DFT results

We ran PET-OMAD-S (machine-learned potential) on LiIn2Ge2 [I4_1/amd, no. 141] and found that its elastic stiffness coefficient c11 is 45.89 GPa, its elastic stiffness coefficient c12 is 43.07 GPa, its elastic stiffness coefficient c13 is 17.54 GPa, its elastic stiffness coefficient c33 is 28.40 GPa and its elastic stiffness coefficient c44 is -4.51 GPa. We ran PBEsol on CsCl-type TiRh (remark: doubtful: the cell is unstable against strain in DFT) and found that its elastic stiffness coefficient c11 is 160.6 GPa, its elastic stiffness coefficient c12 is 230.1 GPa and its elastic stiffness coefficient c44 is 66.29 GPa. When PbC5 [P3m1, no. 156] is calculated with PET-MAD-S 1.6 (machine-learned potential), the elastic stiffness coefficient c11 is 527.1 GPa, the elastic stiffness coefficient c12 is 146.4 GPa, the elastic stiffness coefficient c13 is -0.94 GPa, the elastic stiffness coefficient c33 is 159.5 GPa and the elastic stiffness coefficient c44 is -89.18 GPa. We ran r2SCAN on VTiSi [F-43m, no. 216] (remark: doubtful: the cell is unstable against strain in DFT) and found that its elastic stiffness coefficient c11 is 83.46 GPa, its elastic stiffness coefficient c12 is 84.40 GPa and its elastic stiffness coefficient c44 is 30.61 GPa.